{"formula": "freestanding (100)-oriented ZrO2 thin film 6 cation layers thick, cut from the ferroelectric orthorhombic Pca2_1 phase", "case": "polar axis along c, 1×2 supercell, clean surfaces, 2 Gd substituting for Zr in the second cation layer, 1 O vacancy, both per 51 Å² supercell", "xc": "PBEsol on r2SCAN+rVV10 geometries", "remark": "the same calculation in r2SCAN+rVV10 missed its lab check; the doped film is only metastable; the doped film is only metastable with the dopants in the middle", "ΔE_seg with respect to the film centre (negative favours segregation) [eV per Gd]": -0.141}
{"formula": "freestanding HfO2 membrane with (001) faces and 6 cation layers, derived from the monoclinic P21/c polymorph", "case": "2×1 cell, bare, doped with 2 Gd for Hf and 1 O vacancy per 53 Å² cell, dopants in the second cation layer", "xc": "r2SCAN+rVV10", "remark": "this method missed its lab check; includes a move of the O vacancy to the surface; the doped film is only metastable with the dopants in the middle", "ΔE_seg with respect to the film centre (negative favours segregation) [eV per Gd]": -0.444}